Task: estimate the r2SCAN with HSE06's opening result for amorphous SiO2/largely crystalline HfO2 with an oxide layer of 75% Nb and 25% Li (remark: a learned potential made the glass).
Answer: calculated band gap of the slab 4.111 eV

Task: estimate the r2SCAN+rVV10 with HSE06 band edges result for the Pt(100)/1L InSe contact (remark: this method failed a lab check: a barrier's change between two contacts, against spectra).
Answer: Ec − EF at the interface 0.631 eV and EF − Ev at the interface 1.781 eV

Task: estimate the r2SCAN with HSE06 band edges result for Ru2B3 on AlN(0001) (remark: this method failed its lab check).
Answer: Ec − EF at the interface 1.31 eV and EF − Ev at the interface 4.30 eV

Q: What does r2SCAN+rVV10 with HSE06 band edges give for P21/c XeF3(010) on C2/m Al2O3(100)?
A: The ΔEv (film relative to the substrate) is -1.59 eV and the ΔEc (film relative to the substrate) is -3.99 eV.